Computed values

crystal  space group  system  method  remark  conduction-band effective mass [mₑ]
Li₄BaSrO₄  C2/m  -  PBEsol  doubtful  0.86
K₂LaReN₄  I4̄  -  r²SCAN+SOC  -  0.92
ZrGe3O8  P2  -  r2SCAN  -  0.39
W3Se2S3Te  Cm  -  rev-vdW-DF2  doubtful  0.51
Hf₂TiSnS₈  C2/m  ultrathin sheet, 1-layer  HISS  -  0.37
Tl₂PtCl₅Br  I4mm  -  r²SCAN+rVV10  -  0.56
Rb3Na6SbAs2O12  I222  -  r2SCAN  -  0.53
ZrSSe  Pmn2₁  -  r²SCAN+D3(BJ)-ATM  -  0.70
Cd₂HgSSe₂  P3m1  -  r2SCAN  -  0.05
Sb₂Te₃  Fdd2  -  MS-B86bl  doubtful: it relaxed to a cell whose proportions differ from the given one's by over 8%  0.11
SnGeSeTe  R3m  -  HISS  -  0.17
Cs₂SrSn₂Se₄  C2/m  -  r²SCAN+D3(BJ)-ATM  -  0.36
Ra₂CaSeO₆  Fm3̄m  -  HSE06  -  0.43
SrYAuS₃  P2₁/m  -  r2SCAN  doubtful  0.43
Ba4As2S  Fd-3m  -  r2SCAN  -  0.42
InGa₅TeSe₃S₂  Cm  -  rev-vdW-DF2  -  0.12